Simulation summary

* Sr2Ni3 (Cmce): rev-vdW-DF2 theoretical band gap 0.00 eV
* Y2CS (P63/mmc), (11-20) surface, 3.7 Å film: r2SCAN meta-GGA theoretical band gap 1.32 eV
* Fe2P2O7 (P21/c), (010) surface, 4.9 Å film: r2SCAN meta-GGA theoretical band gap 1.32 eV
* ThZn4 (I4/mmm), (100) surface, 6.3 Å film: HSEsol theoretical band gap 0.00 eV
* Sr2AuN (R3m), (11-20) surface, 5.7 Å film: r2SCAN meta-GGA theoretical band gap 0.32 eV
* MnNiP (P4/nmm): MS-B86bl theoretical band gap 0.00 eV
* HoB12 (Fm-3m): LDA+U+SOC theoretical band gap 0.00 eV; vs lab value: band gap = 0 eV (metallic, no gap)
* V4W5 (C2/m): HSE03 theoretical band gap 0.00 eV